First-principles data

According to PET-OMat-S (machine-learned potential), cubic VCoSi in F-43m, No. 216 has a bulk modulus K of 190 GPa.

At the DFT-LDA level, cubic ScRuNiIn in F-43m, No. 216 shows a bulk modulus K of 171 GPa.